We ran DFT-r2SCAN on a hydroxyl's H at interstitial H (charge +1) in amorphous InGaZnO_x (In/Ga/Zn molar ratio 4/2/3) (remark: such values missed their lab check, which had only other elements; a learned potential made the glass; some sites aren't minima in HSE06; some sites include a lasting rearrangement of the glass) and found that its size of the quadrupole coupling C_Q of ²H (mean over 24 sites) is 0.229 MHz, its size of the quadrupole coupling C_Q of ²H (lowest of 24 sites) is 0.135 MHz, its size of the quadrupole coupling C_Q of ²H (highest of 24 sites) is 0.300 MHz, its scatter (1σ) of the size of the quadrupole coupling C_Q of ²H (over 24 sites) is 0.048 MHz and its size of the quadrupole coupling C_Q of ²H (mean over the 4 sites where its O is bonded to 3 In) is 0.254 MHz.
When the (Nb_Sn + In_Sn) complex in rutile tin dioxide (in its lowest form at each charge) is calculated with HSEsol (remark: not checked against measurements), the lowest principal value of the elastic dipole (positive if it expands the crystal) (charge 0) is 1.7 eV, the middle principal value of the elastic dipole (positive if it expands the crystal) (charge 0) is 1.7 eV and the highest principal value of the elastic dipole (positive if it expands the crystal) (charge 0) is 3.5 eV.
We ran DFT-PBEsol on the band of the O-H stretch of hydrogen-bonded OH bonded to two Al (the higher in wavenumber of 2 such; one mode per cell) at the reacting site after the step O-H* + SiPh(OMe)3 → O-SiPh(OMe)2* + MeOH on hydroxylated α-Al₂O₃(0001) with a bridging OH density of 15.3 nm⁻² (1.4 nm² cell) (remark: the product may have lower forms) and found that its mean length of the stretching bonds is 0.976 Å.
When an N vacancy decorated with 2 F atoms in the interfacial region of Al₂O₃ on Al₀.₂₅Ga₀.₇₅N(0001) (1.5 Å into the Al0.25Ga0.75N from interface 1, the Ga face, (0001), of Al0.25Ga0.75N against Al2O3) is calculated with HISS (remark: one site in one model; the defect moves or rebonds away from this site; includes a wider rearrangement of the stack; not checked against measurements), the binding energy (positive if bound) relative to 2 free F atoms (charge +1 before and after) is 8.74 eV and the binding energy (positive if bound) relative to 2 free F atoms (Fermi level at mid-gap of Al0.25Ga0.75N) is 8.74 eV.
When one impact of a neutral 50 eV Ar atom on bare Cu(111) (incident along the normal, on a line that passes 1.39 Å from Cu at the top and 1.43 Å from Cu at the top, slab at 0 K, at the moment of the greatest force on the projectile) is calculated with r2SCAN+rVV10 on r2SCAN geometries (remark: not checked against measurements; one trajectory, not a mean), the potential energy (relative to the slab at rest and the projectile far away) is 21.48 eV.
We ran r2SCAN on r2SCAN+rVV10 geometries on an F atom (bonded to Zn of the surface) of reacted NF3 (split into FN (on O) and 2 × F (on Zn)) on bare wurtzite ZnO(10-10) (coverage 0.75 per nm²) (remark: other products may be lower; less sure, as electrons probably drifted into a level that the hole pulls down) and found that its Bader charge of F (with the core hole, counting its charge) is 0.01 e and its adsorbate's gain of Bader electrons with the core hole (which overstates the charge transfer) is 0.31.
We ran DFT-PBEsol on the band of the antisymmetric N-C stretch of CH3 bonded to N (mixed with the rock of CH3 bonded to N; the lower in wavenumber of 2 such; 2 modes per cell) at the reacting site after the step Ti(NMe2)4 → Ti(NMe2)3* + NMe2* on Ru(0001) covered by a quarter monolayer of hcp-hollow O in a (2×2) structure (1.0 nm² cell) (remark: not checked against measurements; the product may have lower forms) and found that its infrared intensity (per cell, field normal to the surface) is 0.0 km/mol.
When the gas-phase oxidative addition of CH₃OH to Co(CO)₃ to form CoH(CH₃O)(CO)₃ is calculated with ωB97X-D3(BJ) (remark: the path may end in a higher isomer of the product), the reaction entropy at 298 K and 1 bar is -145.8 J/(mol K) and the zero-point contribution to the reaction enthalpy is -5.5 kJ/mol.